DFT results

Calculations on a near-interfacial O vacancy with incorporated hydrogen and fluorine in the all-amorphous SiO₂/InGaZnO₄ heterostructure (model no. 2) (5.7 Å into the amorphous SiO2 from interface 1) with r²SCAN (remark: one site in one model; this method missed its lab check) yield a Si-H bond length (charge state 0) of 1.454 Å, a harmonic Si-H stretch wavenumber (charge state 0) of 2409 cm-1, an anharmonic Si-H stretch wavenumber (charge state 0) of 2356 cm-1, a harmonic Si-D stretch wavenumber (charge state 0) of 1733 cm-1 and an anharmonic Si-D stretch wavenumber (charge state 0) of 1706 cm-1.
Calculations on a regular Si-Si bond with added H and OH near the interface of SiO2 on Si(001) (model 2) (1.9 Å into the Si from interface 1) with r²SCAN (remark: one site in one model; this method missed its lab check) yield a Si-H bond length (charge state 0) of 1.466 Å, a harmonic Si-H stretch wavenumber (charge state 0) of 2346 cm-1, an anharmonic Si-H stretch wavenumber (charge state 0) of 2295 cm-1, a harmonic Si-D stretch wavenumber (charge state 0) of 1688 cm-1 and an anharmonic Si-D stretch wavenumber (charge state 0) of 1661 cm-1.